Computed values

* stannite Cu2HgSiTe4 [I-42m], Br substituting for Te, 1 in 16: HSE06 hybrid DFT (remark: doubtful: it includes the strain energy of another functional's geometry) substitution energy 0.65 eV
* Al$_3$BaPd$_2$ [P6/mmm, no. 191], nickel substituting for palladium (Ni$_{\mathrm{Pd}}$), substituted fraction x = 1/12: PET-OMat-S (machine-learned potential) substitution energy 0.92 eV
* A15 GeMo$_3$, strontium substituting for molybdenum (Sr$_{\mathrm{Mo}}$), substituted fraction x = 1/24: r²SCAN+SOC (remark: doubtful: it includes the strain energy of another functional's geometry) substitution energy 4.36 eV
* Ag$_3$Se$_8$SnY$_3$ [R-3m, no. 166], lead substituting for silver (Pb$_{\mathrm{Ag}}$), substituted fraction x = 1/6: r2SCAN meta-GGA substitution energy -0.86 eV